low-density amorphous structure of InGaZnO₄ at 4.75 grams per cubic centimetre, O atom (bonded to 1 In and 2 Zn; 2.87 Å from the defect) at an O vacancy (charge 0; the missing O was bonded to 1 Ga and 2 Zn; nearest metals Ga at 1.5 Å, Zn at 1.7 Å, Zn at 2.8 Å, In at 3.1 Å and Ga at 3.6 Å)
functional: LAK on r2SCAN geometries
remark: such values missed their lab check; a learned potential made the glass
¹⁷O NMR quadrupolar coupling parameter C_Q: 5.16 MHz